Computed values

We ran PBEsol on the band of the Si-O stretch of O bonded to Hf and Si (mixed with the Hf-O stretch of O bonded to Hf and Si; one mode per cell) at the reacting site before the step O-HfI3* + H2O → O-HfI2(OH)* + HI (earlier: HfI4 binds at O-H and loses I as HI) on α-cristobalite SiO2(101) with 4.9 single silanols per nm² (1.6 nm² cell) (remark: such values missed their lab check in r2SCAN+rVV10) and found that its harmonic wavenumber is 995 cm-1.